DFT results

* one Cl2 molecule on free-standing monolayer h-BN with a triangular 16-atom hole (ten B and six N) whose 12 rim atoms are replaced by O, the relaxed defect's two sides differ, and one is called the upper, in its physisorption well on the way in from above: r²SCAN+rVV10 height of its centre of mass above the sheet's mid-plane -0.01 Å, in-plane separation between the molecular center of mass (COM) and the center of the defect 0.12 Å, acute angle between the molecular axis and the sheet normal 90 °, charge carried by the molecule according to Bader partitioning -0.02 e, closest Cl(molecule)···O(sheet) contact 2.95 Å, Cl-Cl bond distance in the molecule 1.991 Å